Simulation summary

AtBaLiO$_6$Sr (F-43m, No. 216) | DFT (PBEsol) (remark: doubtful) | hole effective mass (harmonic mean over directions): 1.213 mₑ